Computed values

Sc4Pd3Pt2 in C2/m; r2SCAN; maximum ρλ over the transport axes: 19.3 ×10⁻¹⁶ Ω m²
tetragonal HfTi2AlN in No. 123; r2SCAN; maximum ρλ over the transport axes: 34.4 ×10⁻¹⁶ Ω m²